DFT results

Calculations on La2Hf3 (space group Cmcm) with DFT (r2SCAN) yield a bulk modulus of 40 GPa.
Calculations on Al₁₇Ba₇CuSe₃₂ (space group P1) with hybrid DFT (HSE06) yield a calculated bandgap energy of 2.75 eV.